DFT results

crystal	symmetry	functional	remark	result
tetragonal RbKCaO2	#107	MACE-MPA-0 (machine-learned potential)	-	formation energy -1.44 eV per atom
tetragonal LaRuGe	#129	PET-OMAD-S (machine-learned potential)	-	V/N 21.5 Å³/atom
monoclinic ordered TaW0.5Mo0.5C	#6	PBEsol	without LO-TO splitting	highest phonon wavenumber at q = 0 (without LO–TO splitting) 712 1/cm
Sr3CaRh4Sn4	I4mm	MS0	-	electronic density of states near the Fermi level (within about 0.4 eV) 0.665 states/eV per atom